[DFT-r2SCAN] gallium at the Σ13 (320)[001] symmetric tilt boundary of face-centered cubic Cu, one solute atom per 0.69 nm² (remark: this method missed its lab check): minimum segregation energy over all sites, relative to a substitutional site in bulk Cu (negative if bound) = -0.20 eV